Computed values

At the DFT (r2SCAN) level, tetragonal Hg₂CuSbS₄ (I4̄2m) shows a mean atomic volume of 24.7 Å^3/atom.
At the DFT (r2SCAN) level, SrPdZnAl2 (I4mm) shows a mean atomic volume of 20.4 Å^3/atom.